First-principles data

clean InP(110) surface, etch step (*F)(*P)(*PF)2InF2 → the surface without it + InF3(g) (InF3 leaving; once the site has reacted with 3 F2), 1.47 nm^2 surface supercell / ωB97M-V//r²SCAN+rVV10 (remark: not checked against measurements; a lower path may exist; it's only for a move to another site; other bonds change too; the saddle may be that of another motion) / overall activation barrier including product desorption (maximum energy increase from any state to a subsequent one) 2.49 eV
amorphous indium-zinc oxide (1:2 In:Zn), O atom (bonded to 1 In and 3 Zn; 3.16 Å from the defect) at an O vacancy holding two H (charge +2; as one H on metal and a hydroxyl; the missing O was bonded to 2 In and 2 Zn; nearest metals Zn at 1.9 Å, In at 2.4 Å, Zn at 2.7 Å, In at 2.7 Å and Zn at 3.1 Å) / LAK on r²SCAN geometries (remark: such values missed their lab check; a learned potential made the glass) / nuclear quadrupole coupling constant C_Q of ¹⁷O -2.33 MHz